According to DFT-HSE06, selenium on the phosphorus site in tetragonal AlGa$_3$P$_4$ (space group No. 121) (1 out of 16) (remark: doubtful: it includes the strain energy of another functional's geometry) has an energy of substitution of 0.98 eV.

At the DFT-PBEsol level, zinc on the aluminum site in monoclinic AlGa$_5$As$_5$Sb (space group No. 6) (1 out of 4) shows an energy of substitution of 0.68 eV.

According to DFT-r2SCAN, palladium on the silver site in tetragonal Ga$_5$InAg (space group No. 123) (1 out of 8) has an energy of substitution of -1.30 eV.

At the r2SCAN-L level, selenium on the nitrogen site (site 2 of 3) in rhombohedral Zr$_4$Hf$_3$N$_7$ (space group No. 146) (1 out of 14) (remark: doubtful: it includes the strain energy of another functional's geometry) shows an energy of substitution of 4.44 eV.

At the DFT-r2SCAN level, As substituting for N in SrNbNO2 (space group P4mm) (1 in 8) shows an energy of substitution of 2.37 eV.

According to HSE06+D3(BJ), niobium on the tungsten site (site 3 of 3) in monoclinic W$_3$TaS$_4$Se$_4$ (space group No. 6) (1 out of 6) (remark: doubtful: it includes the strain energy of another functional's geometry) has an energy of substitution of -0.81 eV.

According to DFT-PBEsol, gallium on the cobalt site (next to 4 Al, 4 Co and 4 Ta) in tetragonal Al$_3$Co$_3$Ta$_2$ (space group No. 115) (1 out of 12) (remark: doubtful) has an energy of substitution of -0.64 eV.

According to PET-MAD-S 1.6 (machine-learned potential), barium on the calcium site (next to 6 Ge) in hexagonal InCaGe (space group No. 194) (1 out of 12) has an energy of substitution of -0.31 eV.

At the DFT-r2SCAN level, zinc on the silver site (site 4 of 4) in monoclinic HgAg$_4$Ge$_2$S$_7$ (space group No. 9) (1 out of 8) shows an energy of substitution of -0.21 eV.

According to MACE-MPA-0+D3(BJ) (machine-learned potential), lutetium on the tin site in CdI2-type tin diselenide (1 out of 9) has an energy of substitution of -2.67 eV.

According to DFT-HSE06, zinc on the cobalt site (site 2 of 3) in orthorhombic Co$_5$La$_2$B$_4$ (space group No. 69) (1 out of 15) has an energy of substitution of 1.82 eV.

At the DFT-PBEsol level, niobium on the scandium site in cubic ZnNiRuSc (space group No. 216) (1 out of 8) shows an energy of substitution of -0.12 eV.

At the DFT-HSE06 level, zirconium on the titanium site in tetragonal Al$_2$Co$_4$NbTi (space group No. 115) (1 out of 4) shows an energy of substitution of 0.40 eV.

At the DFT-HSE06 level, sulfur on the oxygen site (site 2 of 2) in 9R-barium ruthenate (space group No. 166) (1 out of 18) shows an energy of substitution of 1.82 eV.

At the DFT-r2SCAN level, selenium on the tellurium site in trigonal Sr$_2$TeI$_2$ (space group No. 164) (1 out of 7) (remark: doubtful: it includes the strain energy of another functional's geometry) shows an energy of substitution of -0.51 eV.

At the DFT-HSE06 level, copper on the cobalt site in orthorhombic Ga$_4$CoBa (space group No. 51) (1 out of 4) shows an energy of substitution of -0.26 eV.